Formula; Space group; Theory; Result
Cs3H2Br; P-3m1; r2SCAN+rVV10; "mean atoms-in-molecules (AIM) charge on Cs 0.79 e; mean atoms-in-molecules (AIM) charge on H -0.77 e; mean atoms-in-molecules (AIM) charge on Br -0.83 e"
SnGa6In2; P-3m1; r²SCAN; "mean atoms-in-molecules (AIM) charge on In 0.31 e; mean atoms-in-molecules (AIM) charge on Ga -0.09 e; mean atoms-in-molecules (AIM) charge on Sn -0.11 e"
FeLuO3; P63cm; r2SCAN+U; "mean atoms-in-molecules (AIM) charge on Lu 2.21 e; mean atoms-in-molecules (AIM) charge on Fe 1.87 e; mean atoms-in-molecules (AIM) charge on O -1.36 e"
CuNi3Sc2Si4; P-4m2; r²SCAN; "mean atoms-in-molecules (AIM) charge on Sc 1.63 e; mean atoms-in-molecules (AIM) charge on Ni -1.04 e; mean atoms-in-molecules (AIM) charge on Cu -0.39 e; mean atoms-in-molecules (AIM) charge on Si 0.06 e"
C6H4N3NaO3S; P21/c; r2SCAN+rVV10; "mean atoms-in-molecules (AIM) charge on Na 0.90 e; mean atoms-in-molecules (AIM) charge on C 0.02 e; mean atoms-in-molecules (AIM) charge on O -1.44 e; mean atoms-in-molecules (AIM) charge on N -0.16 e; mean atoms-in-molecules (AIM) charge on H 0.10 e; mean atoms-in-molecules (AIM) charge on S 3.39 e"
ZnNiLaCa; Amm2; r²SCAN; "mean atoms-in-molecules (AIM) charge on Ca 1.29 e; mean atoms-in-molecules (AIM) charge on La 1.10 e; mean atoms-in-molecules (AIM) charge on Ni -1.31 e; mean atoms-in-molecules (AIM) charge on Zn -1.08 e"
CuI2Cl; P21/m; r2SCAN+rVV10; "mean atoms-in-molecules (AIM) charge on Cu 0.56 e; mean atoms-in-molecules (AIM) charge on I 0.02 e; mean atoms-in-molecules (AIM) charge on Cl -0.61 e"
AlCu3; P63/mmc; r²SCAN; "mean atoms-in-molecules (AIM) charge on Cu -0.54 e; mean atoms-in-molecules (AIM) charge on Al 1.62 e"